Simulation summary

| Crystal | Symmetry | Case | measured | Method | Result |
|---|---|---|---|---|---|
| LaIrGe | I41md | +0.8% uniaxial strain along [001] | unstrained LaIrGe (tI12 (LaPtSi), I41md): band gap 0 eV (a metal, no gap) | PBEsol | computed band gap 0.00 eV |
| K2MoCl3Br3 | R3m | - | - | AM05 | magnetic moment per atom 0.22 μB/atom |